DD-r2SCANH with spin-orbit coupling gives BaAl4Te7 (Pmn2_1) a DD-r2SCANH minimum direct gap minus fundamental gap of 0.00 eV.

DD-r2SCANH with spin-orbit coupling gives potassium trimolybdate (K2Mo3O10) (C2/c) a DD-r2SCANH minimum direct gap minus fundamental gap of 0.00 eV.

DD-r2SCANH with spin-orbit coupling predicts that YThTeBr5 (Pm) has a DD-r2SCANH minimum direct gap minus fundamental gap of 0.11 eV.

DD-r2SCANH with spin-orbit coupling gives Sr2LuAsO6 (C2/m) a DD-r2SCANH minimum direct gap minus fundamental gap of 0.00 eV.

DD-r2SCANH predicts that aluminum metaphosphate (AlP3O9) (P2_1/c) has a DD-r2SCANH minimum direct gap minus fundamental gap of 0.00 eV.

DD-r2SCANH predicts that α-calcium borohydride (Fddd) has a DD-r2SCANH minimum direct gap minus fundamental gap of 0.00 eV.

DD-r2SCANH with spin-orbit coupling predicts that cubic antiperovskite Rb3OBr has a DD-r2SCANH minimum direct gap minus fundamental gap of 0.00 eV.

DD-r2SCANH with spin-orbit coupling gives BaSrNF (R3m) a DD-r2SCANH minimum direct gap minus fundamental gap of 0.04 eV.

DD-r2SCANH predicts that β-calcium pentafluoroaluminate has a DD-r2SCANH minimum direct gap minus fundamental gap of 0.00 eV.

DD-r2SCANH with spin-orbit coupling predicts that RbAuSe2 (P4/mbm) has a DD-r2SCANH minimum direct gap minus fundamental gap of 0.34 eV.

DD-r2SCANH with spin-orbit coupling predicts that SrPa2O6 (P6_3/mcm) has a DD-r2SCANH minimum direct gap minus fundamental gap of 0.21 eV.

DD-r2SCANH predicts that MgF2·5H2O (Pbcn) has a DD-r2SCANH minimum direct gap minus fundamental gap of 0.00 eV.